Computed values

* an isolated pair of neutral Sb and Hf atoms, lowest electronic state found, spin-unrestricted: scalar-relativistic r2SCAN net number of unpaired electrons at 0.9 Å 1, net number of unpaired electrons at 1 Å 1, net number of unpaired electrons at 1.1 Å 3, net number of unpaired electrons at 1.2 Å 3, net number of unpaired electrons at 1.3 Å 3, net number of unpaired electrons at 1.4 Å 3